DFT results

Calculations on Al₄SnO₇ (Pmn2₁, No. 31) with HSE06 yield a computed energy band gap of 4.7 eV.